First-principles data

compound  system  method  d_min(C–Rh), adsorbate C to surface Rh [Å]  d_min(O–Si), adsorbate O to surface Si [Å]  d_min(O–Rh), adsorbate O to surface Rh [Å]  maximum C-C bond length within the adsorbate [Å]  length of the longest Rh-O bond within the adsorbed species [Å]  length of the longest C-O bond within the adsorbed species [Å]
Rh(acac)3 adsorbed on Rh(211) precovered with 4.5 Si per nm²  1.78 nm² cell, acac: acetylacetonate  rev-vdW-DF2  2.10  1.72  2.22  1.51  2.16  1.46